First-principles data

Task: estimate the PBE+U result for cubic BaTiO3 in Pm-3m (+1.2% biaxial strain in the (111) plane).
Answer: energy relative to the unstrained cell 3.906 meV/atom and mean in-plane stress, positive in tension 4.078 GPa

Q: What does PBEsol give for tetragonal Ba2 O6 Pb1 Zr1 in P4/mmm (remark: doubtful)?
A: The hole mass (harmonic mean over directions) is 1.176 m_e.